Calculated properties

## isolated system of one neutral cobalt atom and one neutral zinc atom, unrestricted formalism, lowest electronic state obtained
scalar-relativistic r²SCAN results
⟨S²⟩ value at R = 1.2 Å: 0.77
⟨S²⟩ value at R = 1.3 Å: 0.77
⟨S²⟩ value at R = 1.4 Å: 3.79
⟨S²⟩ value at R = 1.5 Å: 3.79
⟨S²⟩ value at R = 1.6 Å: 3.79
⟨S²⟩ value at R = 1.8 Å: 3.80